{"formula": "amorphous HfO2 film surface with an areal OH density of 6.7/nm²", "case": "HfCl4 adsorbed on a full inhibitor layer of butyl(dimethylamino)dimethylsilane (bound by SiMe2(nBu)(NMe2) + H* → SiC6H15* + C2H7N; 2.5 per nm²), 1.19 nm² surface unit cell", "xc": "transition-state theory on ωB97M-V//r²SCAN+rVV10", "remark": "not checked against measurements; one patch of a glass that a learned potential made; with estimated vibrations", "Arrhenius activation energy of molecular desorption (250 °C) [eV]": 0.44, "log10 of the rate constant of molecular desorption in s⁻¹ (150 °C)": 11.2, "log10 of the rate constant of molecular desorption in s⁻¹ (250 °C)": 12.2, "log10 of the rate constant of molecular desorption in s⁻¹ (350 °C)": 12.9}